{"compound": "TlSbS3", "space_group": "Pnma", "method": "PBE", "volume [Å³/atom]": 25.8}
{"compound": "Ga2Zn2CdO6", "space_group": "R3m", "method": "SevenNet-0 (machine-learned potential)", "shear modulus (Hill average) [GPa]": 33.81, "Young's modulus (Hill average) [GPa]": 94.05, "elastic constant C11 [GPa]": 185.7, "elastic constant C12 [GPa]": 131.1, "elastic constant C13 [GPa]": 102.1, "elastic constant C33 [GPa]": 255.7}
{"compound": "In2CdGeO6", "space_group": "P-6m2", "system": "pressure: 4 GPa", "method": "PBE", "change in volume [%]": -3.688}
{"compound": "HgAg5SbO6", "space_group": "P-31c", "system": "biaxial ε_∥ = -2.4%, (11-20) plane", "method": "PBE", "energy relative to the unstrained cell [meV/atom]": 7.157, "mean in-plane stress, positive in tension [GPa]": -3.027}